DFT results

compound; symmetry; system; method; remark; isotropic ¹⁷⁷Hf hyperfine coupling a [MHz]; axial ¹⁷⁷Hf hyperfine coupling b (A∥ = a + 2b) [MHz]
monoclinic HfO₂; P2₁/c; oxygen-site nitrogen next to fluorine at an interstitial site, charge -1, spin 1/2, on the O site with 3 Hf at a mean 2.08 Å, about C1 symmetry, nucleus: Hf with 7 O at 2.04 to 2.25 Å, 4.37 Å from the atom with the most spin; PBEsol on HSE06 geometries; "this charge is never the stable one; the isotropic part lacks core polarization"; 9.19; 1.46